DFT results

According to PET-MAD-S 1.6 (machine-learned potential), WGaInO<sub>6</sub> (P-31c) (remark: without LO-TO splitting) has an ω<sub>max</sub>(Γ) of 809 cm⁻¹.
At the PBEsol level, a 2D sheet of ZnI<sub>2</sub> shows an EA of 4.05 eV.
According to MACE-MPA-0 (machine-learned potential), KLaSn2O6 (P4/mmm) has a G<sub>Hill</sub> of 81.99 GPa, an aggregate Young's modulus Y (VRH) of 207.5 GPa, a Poisson's ratio (Hill) of 0.266, an isotropic aggregate V<sub>P</sub> of 6.464 km s⁻¹, a polycrystalline shear wave velocity of 3.652 km s⁻¹ and an elastic Debye temperature θ<sub>D</sub> of 504.0 K.
At the HSE06 level, ZrSc2Pt3Cd3 (Amm2) shows an average volume per atom of 19.3 Å³ per atom.
At the optPBE-vdW level, TaNbNiAl5 (Pmm2) shows an average DOS within approximately ±0.2 eV of the Fermi level of 0.649 states/eV per atom.
According to PBEsol, CuAlW2O8 (P-3m1) has an average volume per atom of 12.8 Å³ per atom.
According to r2SCAN, Al<sub>6</sub>CuIr<sub>3</sub> (P3m1) (under biaxial strain of -2% in the (0001) plane) (remark: doubtful) has an E<sub>strain</sub> of 12.05 meV atom⁻¹.
According to r2SCAN, W<sub>2</sub>VSe<sub>4</sub>Te<sub>2</sub> (P3m1) (using the TaW<sub>2</sub>Se<sub>4</sub>Te<sub>2</sub> cell parameters) has an average DOS within approximately ±0.2 eV of the Fermi level of 0.077 states/eV per atom, an electron spin polarization in an energy window around E<sub>F</sub> of -86.23 % and a maximum local spin moment of 1.105 Bohr magnetons.
At the PET-OMat-S (machine-learned potential) level, Ir2Ge3 (C2/c) shows an E<sub>form</sub> of -0.29 eV/atom.
At the SOGGA level, SnPbPt<sub>2</sub> (Fdd2) shows an E<sub>form</sub> of -0.40 eV/atom.
According to TPSSh, Bi<sub>2</sub>Sb<sub>4</sub>SeTe<sub>8</sub> (Cm) (under biaxial strain of +2.4% in the (001) plane) has a calculated direct band gap of 0.459 eV.
At the r2SCAN level, La6Sb3PSe2 (C2/m) (on the lattice of La6As3PSe2) shows an elastic Debye temperature θ<sub>D</sub> of 273.8 K.
At the r2SCAN level, Cu<sub>2</sub>W<sub>3</sub>Ta (Cmmm) shows a first-shell Cu bond distance (max.) of 3.255 Å.
According to r2SCAN, HgSn<sub>2</sub>Cd<sub>2</sub>Te<sub>5</sub> (Cm) has an average volume per atom of 29.6 Å³ per atom.
At the PBEsol level, La3RuGa2Zn3 (P-62m) shows an E<sub>form</sub> of -0.39 eV/atom.
At the mBEEF level, VTa8 (I4/mmm) (on the lattice of VMo8) shows an average DOS within approximately ±0.2 eV of the Fermi level of 1.190 states/eV per atom.
According to SevenNet-0 (machine-learned potential), Ag<sub>2</sub>AuMg<sub>3</sub> (P4/mmm) has a C<sub>44</sub> of 30.70 GPa and a Poisson's ratio (Hill) of 0.410.
According to r2SCAN, Ni<sub>2</sub>PtMnW<sub>2</sub> (P4mm) (under biaxial strain of +0.8% in the (100) plane) has a calculated band-gap energy of 0.00 eV.
At the PBEsol level, Ni<sub>2</sub>Fe<sub>2</sub>CoMn (P2/m) (using the MnCoPt<sub>2</sub>Ni<sub>2</sub> cell parameters) (remark: doubtful) shows an average DOS within approximately ±0.2 eV of the Fermi level of 1.125 states/eV per atom.
According to HSE06, Ag<sub>6</sub>Ti<sub>2</sub>HfMg<sub>3</sub> (Cmmm) (+2% uniaxial deformation along [100]) has an average DOS within approximately ±0.4 eV of the Fermi level of 0.438 states/eV per atom, an electron spin polarization in an energy window around E<sub>F</sub> of 7.37 % and a maximum local spin moment of 1.196 Bohr magnetons.
According to r2SCAN+D3(BJ), C<sub>16</sub>H<sub>11</sub>ClO (P1) (under biaxial strain of +0.5% in the (001) plane) has a hole effective mass (harmonic mean over directions) of 2.676 m₀, an E<sub>strain</sub> of 0.026 meV atom⁻¹ and a mean in-plane stress σ<sub>∥</sub> (positive = tensile) of 0.102 GPa.
At the PBEsol level, Al<sub>3</sub>Co<sub>6</sub>Y<sub>2</sub>B (P-6m2) (-1% uniaxial deformation along [0001]) (remark: doubtful) shows a magnetic moment of 0.00 μB/atom.
According to r2SCAN, Pd₃TeSSe₄ (P3m1, no. 156) (+1% biaxial strain in the (0001) plane) has an average DOS within approximately ±0.2 eV of the Fermi level of 0.418 states/eV per atom.
According to PBEsol, Ga<sub>2</sub>Rh<sub>2</sub>U (Fmmm) has an average volume per atom of 17.0 Å³ per atom.